Within HSE06 on r²SCAN geometries, HfO2 (Pca2_1, No. 29) (polar orthorhombic, axes b < c < a, shear on the (001) plane along [100], other stress components relaxed) (remark: on a coarse k-mesh that may miss the band edges) is found to have a band gap (at r2SCAN's highest stress) of 6.08 eV.